M'-lutetium tantalate by PBEsol => calculated band gap 3.98 eV
orthorhombic cobalt digermanide (Cmce, no. 64), (100) plane strained biaxially by +4.5% by optPBE-vdW => average DOS within approximately ±0.4 eV of the Fermi level 0.535 states/eV per atom